aqueous complexation reaction [Mn(H₂O)₆]³⁺ + HPO₄²⁻ = [Mn(H₂PO₄)(OH)(H₂O)₄]⁺ + H₂O, ligand, in any protonation state: phosphate by ωB97M-V/SMD//B3LYP-D4 with 12 explicit outer waters (remark: this method missed its lab check; the method's mean absolute error on like measurements is 2.5 log units) → log10 of the binding constant at 25 °C 10.0, standard Gibbs energy of reaction at 25 °C -56.9 kJ/mol
anation of [ZnBr(H₂O)₅]⁺ by Br⁻ to form [ZnBr₂(H₂O)₂] + 3 H₂O in aqueous medium by PBE0-D3(BJ)/SMD//B3LYP-D4 with no outer waters (remark: the same calculation in ωB97M-V/SMD missed its lab check; the method's mean absolute error on like measurements is 10.0 log units) → log10 of the binding constant at 25 °C 11.0
reaction [Mo(H₂O)₆]³⁺ + C₂H₃O₂⁻ ⇌ [Mo(C₂H₃O₂)(H₂O)₅]²⁺ + H₂O in aqueous solution, ligand, in any protonation state: acetate by ωB97M-V/C-PCM//B3LYP-D4 with no outer waters (remark: the same calculation in ωB97M-V/SMD missed its lab check) → log10 of the binding constant at 25 °C 22.3
the aqueous equilibrium [Ga(H2O)6]³⁺ + C6H8N3O2⁻ ⇌ [Ga(C6H8N3O2)(H2O)3]²⁺ + 3 H2O, ligand, in any protonation state: L-histidinate by ωB97M-V/SMD//B3LYP-D4 with 12 explicit outer waters (remark: this method missed its lab check; the method's mean absolute error on like measurements is 2.5 log units) → log10 of the binding constant at 25 °C 13.7, standard Gibbs energy of reaction at 25 °C -78.1 kJ/mol
the aqueous equilibrium [Sn(H3SiO4)(H2O)3]⁺ + H3SiO4⁻ ⇌ [Sn(H3SiO4)2(H2O)2] + H2O, ligand, in any protonation state: silicate by r2SCAN-D4/SMD//B3LYP-D4 with 12 explicit outer waters (remark: the same calculation in ωB97M-V/SMD missed its lab check; the method's mean absolute error on like measurements is 2.9 log units) → log10 of the binding constant at 25 °C 4.0
I⁻ coordination to aqueous [Pt(H₂O)₄]²⁺ forming [PtI(H₂O)₃]⁺ and releasing H₂O by ωB97M-V/SMD//B3LYP-D4 with 12 explicit outer waters (remark: this method missed its lab check; the method's mean absolute error on like measurements is 2.5 log units) → log10 of the binding constant at 25 °C 7.1, standard Gibbs energy of reaction at 25 °C -40.3 kJ/mol
complexation reaction [Ir(H₂O)₆]³⁺ + C₂H₈N₂ = [Ir(C₂H₈N₂)(H₂O)₄]³⁺ + 2 H₂O in water, ligand, in any protonation state: ethylenediamine by ωB97M-V/SMD//B3LYP-D4 with 12 explicit outer waters plus a DLPNO-CCSD(T) correction found without them (remark: the same calculation in ωB97M-V/SMD missed its lab check; the method's mean absolute error on like measurements is 2.3 log units; a structure keeps a stray imaginary mode) → log10 of the binding constant at 25 °C 30.8
the aqueous equilibrium [Mn(C3H2O4)(H2O)4] + C3H2O4²⁻ ⇌ [Mn(C3H2O4)2(H2O)2]²⁻ + 2 H2O, ligand, in any protonation state: malonate by PBE0-D3(BJ)/SMD//B3LYP-D4 with no outer waters (remark: the same calculation in ωB97M-V/SMD missed its lab check; the method's mean absolute error on like measurements is 10.0 log units) → log10 of the binding constant at 25 °C 9.1
complexation equilibrium [Ge(H₂O)₄]²⁺ + HPO₄²⁻ ⇌ [Ge(H₂PO₄)(OH)(H₂O)] + 2 H₂O in water, ligand, in any protonation state: phosphate by DLPNO-CCSD(T)/CBS//B3LYP-D4 plus ωB97M-V/SMD solvation with no outer waters (remark: the same calculation in ωB97M-V/SMD missed its lab check; the method's mean absolute error on like measurements is 9.5 log units) → log10 of the binding constant at 25 °C 33.0
displacement of 3 H₂O from [Hg(C₃H₄N₂)(H₂O)₅]²⁺(aq) by C₃H₄N₂(aq) to form [Hg(C₃H₄N₂)₂(H₂O)₂]²⁺(aq), ligand, in any protonation state: imidazole by ωB97M-V/C-PCM//B3LYP-D4 with no outer waters (remark: the same calculation in ωB97M-V/SMD missed its lab check) → log10 of the binding constant at 25 °C 8.9
aqueous equilibrium [Co(C2H4NO2)2(H2O)2] + C2H4NO2⁻ ⇌ [Co(C2H4NO2)3]⁻ + 2 H2O, ligand, in any protonation state: glycinate by r2SCAN-D4/SMD//B3LYP-D4 with 12 explicit outer waters (remark: the same calculation in ωB97M-V/SMD missed its lab check; the method's mean absolute error on like measurements is 2.9 log units) → log10 of the binding constant at 25 °C 2.7
aqueous equilibrium [Ce(H2O)9]⁴⁺ + C5H7O2⁻ ⇌ [Ce(C5H7O2)(H2O)6]³⁺ + 3 H2O, ligand, in any protonation state: acetylacetonate by r2SCAN-D4/SMD//B3LYP-D4 with 12 explicit outer waters (remark: the same calculation in ωB97M-V/SMD missed its lab check; the method's mean absolute error on like measurements is 2.9 log units) → log10 of the binding constant at 25 °C 16.3
reaction [Co(SO₄)(H₂O)₅]⁺ + SO₄²⁻ = [Co(SO₄)₂(H₂O)₄]⁻ + H₂O in water, ligand, in any protonation state: sulfate by PBE0-D3(BJ)/SMD//B3LYP-D4 with 12 explicit outer waters (remark: the same calculation in ωB97M-V/SMD missed its lab check; the method's mean absolute error on like measurements is 3.3 log units) → log10 of the binding constant at 25 °C 5.5
reaction [Ir(H₂O)₆]³⁺ + C₆H₄N₃⁻ ⇌ [Ir(C₆H₅N₃)(OH)(H₂O)₄]²⁺ + H₂O in aqueous solution, ligand, in any protonation state: benzotriazole by ωB97M-V/SMD//B3LYP-D4 with no outer waters (remark: this method missed its lab check; the method's mean absolute error on like measurements is 9.3 log units) → log10 of the binding constant at 25 °C 23.9, standard Gibbs energy of reaction at 25 °C -136.6 kJ/mol
[Bi(C₂H₈N₂)(H₂O)₅]³⁺ + C₂H₈N₂ ⇌ [Bi(C₂H₈N₂)₂(H₂O)₄]³⁺ + H₂O in water, ligand, in any protonation state: ethylenediamine by PBE0-D3(BJ)/SMD//B3LYP-D4 with no outer waters (remark: the same calculation in ωB97M-V/SMD missed its lab check; the method's mean absolute error on like measurements is 10.0 log units) → log10 of the binding constant at 25 °C 11.4
reaction [NiI(H₂O)₅]⁺ + I⁻ ⇌ [NiI₂(H₂O)₄] + H₂O in aqueous solution by PBE0-D3(BJ)/SMD//B3LYP-D4 with 12 explicit outer waters (remark: the same calculation in ωB97M-V/SMD missed its lab check; the method's mean absolute error on like measurements is 3.3 log units) → log10 of the binding constant at 25 °C -2.2